Simulation summary

a single Sn adatom on Ag(111); RPBE (remark: the same calculation in r2SCAN+rVV10 missed its lab check on metal adatoms); adsorption energy from the free atom (negative if bound) -2.245 eV
nickel monosilicide (NiSi) in Pnma, No. 62, point defect Hᵢ, p(H₂) = 1 bar, compound formation neglected; r²SCAN (remark: not checked against measurements); log10 of the solubility in H atoms per host atom (100 °C) -17.3; log10 of the solubility in H atoms per host atom (400 °C) -11.2; log10 of the solubility in H atoms per host atom (800 °C) -8.3